Computed values

Compound	System	Functional	Remark	Result
theta-TaN(0001) terminated by Ta	ordered monolayer of the carboxylic acid C7H6O2 (R-COOH → RCOO* + ½ H2, R = phenyl), 3.84 molecules per nm², 2 per cell	rev-vdW-DF2	a carboxylate has bent over, and binds through its carbon too; a ring has leant over, and binds through its carbons	average number of bonds to the surface 6 per molecule; average length of the bonds between the molecule's oxygen and surface tantalum 2.02 Å; average length of the bonds between the molecule's carbon and surface tantalum 2.42 Å
(111) face of bare iridium	ordered monolayer of the thiol C6H6S (R-SH → RS* + ½ H2, R = phenyl), 5.24 molecules per nm², 2 per cell	rev-vdW-DF2	-	average number of bonds to the surface 3 per molecule; average length of the bonds between the molecule's sulfur and surface iridium 2.41 Å